{"formula": "wurtzite AlN", "sg": "P63mc, #186", "case": "scandium substituting for aluminum neighboring lithium substituting for aluminum, charge +1, spin 3/2, about Cs symmetry, nucleus: Sc with 4 N at 2.03 to 2.08 Å, part of the defect, 3.02 Å from the atom with the most spin", "xc": "HSE", "remark": "transition-metal guests' couplings missed their lab check", "weakest principal component of the scandium-45 hyperfine interaction [MHz]": -0.49, "principal ⁴⁵Sc hyperfine coupling constant (second largest in magnitude) [MHz]": -0.79, "scandium-45 principal hyperfine parameter of greatest magnitude [MHz]": 2.96, "core-polarization contribution to the ⁴⁵Sc isotropic hyperfine coupling constant [MHz]": 0.00}
{"formula": "ferroelectric orthorhombic HfO2", "case": "silicon substituting for hafnium neighboring scandium substituting for hafnium, charge 0, spin 1/2, about C1 symmetry, nucleus: Sc with 7 O at 2.03 to 2.57 Å, part of the defect, 2.57 Å from the atom with the most spin", "xc": "HSE", "remark": "transition-metal guests' couplings missed their lab check; a lower, rearranged state exists; the electron may be partly the host's own", "weakest principal component of the scandium-45 hyperfine interaction [MHz]": 0.95, "principal ⁴⁵Sc hyperfine coupling constant (second largest in magnitude) [MHz]": -2.01, "scandium-45 principal hyperfine parameter of greatest magnitude [MHz]": -2.08, "core-polarization contribution to the ⁴⁵Sc isotropic hyperfine coupling constant [MHz]": 0.23}